Computed values

formula, space group, theory, result, experimental value
Heusler Co2ZnGe, -, r2SCAN, shear modulus 85 GPa; E 221 GPa, -
Nb6Mn6GeSi5, P-62m, r2SCAN, shear modulus 104 GPa; E 255 GPa, -
strontium peroxide (SrO2), "Immm, #71", r2SCAN, E_form -2.1 eV per atom, SrO2 (I4/mmm): formation enthalpy = -633.4 kJ/mol (298 K)
MgNiFeGaO5, "Cm, #8", r²SCAN+U, mass per unit volume 5.13 g/cc; energy relative to the most stable decomposition products 136 meV/atom, -
Y4CoSi2, "I4/mmm, #139", r2SCAN, mass per unit volume 4.76 g/cc; energy relative to the most stable decomposition products 314 meV/atom; crystal binding energy relative to isolated atoms 4.68 eV per atom; total density of states (TDOS) at EF 0.44 per eV per atom, -
KLaFe12O20, "F23, #196", r²SCAN+U, mass per unit volume 3.88 g/cc; energy relative to the most stable decomposition products 141 meV/atom, -
Be4Ga2Ge3SiN10(10-3) surface, "P2_1, #4", r2SCAN, γ_surf 1.8 J/m2, -
LaCr3, "P2_1/m, #11", r2SCAN, net magnetic moment μ 0.0 μ_B/atom, -